crystal; symmetry; system; functional; remark; result
Zr3MoN4; Cmmm; -; r2SCAN meta-GGA; -; DOS within ~0.2 eV of EF 0.265 states/eV per atom
AlF3; Pm-3m; -3% biaxial strain parallel to (001), zero out-of-plane strain; DFT-LDA; doubtful; directional harmonic mean hole mass ⟨1/mh*⟩⁻¹ 2.056 m0